Calculated properties

BeAl2Ge2As4 (P-421m) / r²SCAN+rVV10 / density 4.38 g/cm³ / energy above competing phases 27 meV/atom / cohesive energy 3.88 eV/atom